Simulation summary

Within r²SCAN+rVV10, a surface Si atom (bonded to 3 Si, and to C of the adsorbate; 0.3 Å below the adsorbate-free surface's top heavy atom; one of 2 alike) beside intact adsorbed phenol on clean Si(100)-p(2×2) with buckled dimers (at a coverage of 0.85/nm²) is found to have a shortest Si–Si bond of 2.36 angstrom, an upper end of the Si–Si bond-length range of 2.38 angstrom and a d(Si–C_ads) of 1.96 angstrom.